Simulation summary

orthorhombic MnO₆RbV (Imma)
functional: HSEsol
highest spin magnetic moment among all atomic sites: 2.200 μB

tetragonal Nb₂NiO₆ (P4₂/mnm)
functional: DFT (PBEsol)
highest spin magnetic moment among all atomic sites: 1.507 μB

LiCoRhF6 (P42nm)
functional: DFT (r2SCAN)
highest spin magnetic moment among all atomic sites: 2.760 μB

Sr3LaCr2O8 (Amm2)
functional: PBE+U
highest spin magnetic moment among all atomic sites: 2.870 μB